Computed values

Formula  System  Method  Remark  Result
clean Ru(0001)  reaction HfCp(NMe2)3 → C11H22HfN3* + H* (by C-H scission; HfCp(NMe2)3 = (cyclopentadienyl)tris(dimethylamido)hafnium) at a full inhibitor layer of butanethiol (bound by BuSH → C4H9S* + ½ H2; 5.7 per nm²), less one molecule per cell,, 1.57 nm² cell  rev-vdW-DF2//r2SCAN+rVV10  not checked against measurements; a higher saddle may lie on the way; an unconfirmed saddle  transition-state energy relative to the separated reactants 2.05 eV; E_a from the adsorbed state 2.65 eV; shift of the transition-state energy by the inhibitor, inhibited less uninhibited surface, each at its best site 4.38 eV
a-Si3N4 with 4.3 NH2/nm² and 4.3 NH/nm²  reaction [C5H7O2]* + HfCp2Me2 → Me* + [C5H7O2]Hf(C5H5)2Me (HfCp2Me2 = bis(cyclopentadienyl)dimethylhafnium) at a full inhibitor layer of acetylacetone (enol) (bound by Hacac + NH2* → C5H7O2* + NH3; 3.4 per nm²), less one molecule per cell,, 1.16 nm² cell  optB88-vdW//r2SCAN+rVV10  not checked against measurements; from a constrained structure, not a true saddle; its edge-sharing tetrahedra may be unusually reactive; one patch of a glass that a learned potential made; the slab has a lower form  transition-state energy relative to the separated reactants 3.31 eV; E_a from the adsorbed state 4.34 eV